{"compound": "SnGe3", "space_group": "Pmm2", "system": "(110) surface, 10.6 Å film, hydrogen-capped", "method": "HSE06", "valence band maximum below the vacuum level [eV]": 4.81}
{"compound": "ordered Ta0.5Nb0.5S2", "space_group": "I41md", "method": "LDA", "density of states within about 0.4 eV of the Fermi energy [states/eV per atom]": 0.542}
{"compound": "AgAuHf", "space_group": "I4mm", "system": "neutral hafnium vacancy, 27-atom cell, chemical potentials of the pure elements", "method": "PET-OMat-S (machine-learned potential)", "formation energy E_f [eV]": 1.13}
{"compound": "Ga3In4P2As5", "space_group": "R3m", "system": "neutral phosphorus self-interstitial, 42-atom cell, chemical potentials of the pure elements", "method": "LDA", "remark": "doubtful: it includes the strain energy of another functional's geometry", "formation energy E_f [eV]": 1.79}
{"compound": "ordered Sn0.6Ge0.4", "space_group": "Cm", "system": "neutral tin vacancy (site 1 of 6), 30 atoms/cell", "method": "r2SCAN", "average outward displacement of the defect's nearest neighbors [angstrom]": -0.669, "maximum atomic displacement in the host lattice [angstrom]": 2.430}
{"compound": "Ga2S2Te", "space_group": "I41md", "system": "gallium-site gold, 1/12 substitution", "method": "LDA", "remark": "doubtful: it includes the strain energy of another functional's geometry", "ΔE_sub [eV]": 2.83}
{"compound": "ordered Hf2Ir2CoNiAl1.5Ga0.5", "space_group": "Fmm2", "method": "PBEsol", "formation energy from the elements [eV/atom]": -0.77}
{"compound": "InNb4C2P(11-20)", "space_group": "P-6m2", "system": "6.4 Å thick film", "method": "r²SCAN+SOC", "WF [eV]": 3.85}
{"compound": "Ni7Nb6", "system": "(10-11) surface slab, ~8 Å thick, outermost Nb replaced by Ta", "method": "BEEF-vdW", "density of states within about 0.2 eV of the Fermi energy [states/eV per atom]": 1.148}
{"compound": "TiLu2MgO6(010)", "space_group": "P21/c", "system": "8.3 Å thick film", "method": "SOGGA", "calculated direct band gap [eV]": 3.183}
{"compound": "Ag3SbSe3", "space_group": "R-3", "system": "Bi substituting for Sb, 1 in 4", "method": "HISS+SOC", "calculated largest Eg near the Fermi energy [eV]": 1.137, "calculated E_LUMO − E_HOMO [eV]": 1.137}
{"compound": "UPTe", "space_group": "I4/mmm", "system": "(100) surface, 4.0 Å film", "method": "HISS", "remark": "doubtful: it includes the strain energy of another functional's geometry", "surface energy σ [J m⁻²]": 0.35}